Calculated properties

r2SCAN meta-GGA run on Ba2Mg16Ga [No. 160] finished: plasma frequency = 2.83 eV, v_F,rms = 4.34 ×10⁵ m/s, λ × ρ_0 = 29.1 ×10⁻¹⁶ Ω m², lowest plasma frequency ω_p = 2.74 eV, largest principal plasma frequency = 3.01 eV, resistivity–mean free path product along the best axis = 26.1 ×10⁻¹⁶ Ω m²
r2SCAN meta-GGA run on CaY2Zr3N6 [No. 12] finished: stiffness coefficient c11 = 419 GPa, stiffness coefficient c12 = 94.7 GPa, stiffness coefficient c13 = 102 GPa, stiffness coefficient c22 = 405 GPa, stiffness coefficient c23 = 113 GPa, stiffness coefficient c33 = 393 GPa
r2SCAN meta-GGA run on Mg14NiCu [No. 38] finished: ε_2^inter(0.5 eV) = 87, ε_2^inter(0.75 eV) = 48, ε_2^inter(1 eV) = 77, ε_2^inter(1.25 eV) = 68, ε_2^inter(1.5 eV) = 43, ε_2^inter(2 eV) = 16
r2SCAN meta-GGA run on ScNi5Al7 [No. 44] finished: stiffness coefficient c11 = 281 GPa, stiffness coefficient c12 = 83.0 GPa, stiffness coefficient c13 = 63.5 GPa, stiffness coefficient c22 = 295 GPa, stiffness coefficient c23 = 63.4 GPa, stiffness coefficient c33 = 320 GPa
r2SCAN+rVV10 run on copper dinitrate (Cu(NO3)2) [No. 2] finished: stiffness coefficient c45 = -0.3 GPa, stiffness coefficient c46 = -2.4 GPa, stiffness coefficient c56 = 4.2 GPa
r2SCAN shifted to the HSE06 gap run on Mg2SeS [P-4m2] finished: direct-transition absorption onset at α = 1 × 10⁴ cm⁻¹ = 3.90 eV, calculated absorption threshold measured from the band-gap energy = 0.07 eV, direct-transition absorption onset at α = 10 × 10⁴ cm⁻¹ = 5.09 eV, 589 nm absorption coefficient due to k-conserving transitions = 0.00 per μm, ideal solar conversion efficiency of a 0.5 micron thick PV cell without phonon-assisted absorption = 0.1 %
r2SCAN meta-GGA run on Y5ZnGa2 [No. 140] finished: 4d orbital population per Y atom (occupied states) = 2.0, Y 4d-band center vs. E_F (occupied states) = -1.41 eV, 3d orbital population per Zn atom (occupied states) = 9.9, Zn 3d-band center vs. E_F (occupied states) = -6.86 eV, 4s orbital population per Ga atom (occupied states) = 1.1, Ga 4s-band center vs. E_F (occupied states) = -6.41 eV
r2SCAN meta-GGA run on Cr5Rh [Cmmm] finished: spectral position of the reflectivity minimum = 400 nm, R at the reflectance dip = 49 %